When CuInSe2 [R3m] (+1% uniaxial strain along [11-20]) is calculated with DFT-PBEsol, the unit-cell edge length a is 4.069 Å, the unit-cell edge length c is 19.97 Å, the ρ_calc is 5.808 g/cm3, the avg. NN distance rNN is 2.451 Å, the shortest center-to-vertex distance in the Cu coordination polyhedron is 2.390 Å and the longest Cu bond length in the first coordination shell is 2.484 Å. In experiments on unstrained CuInSe2 (I-42d), the density is 5.65 g/cm³ (298 K).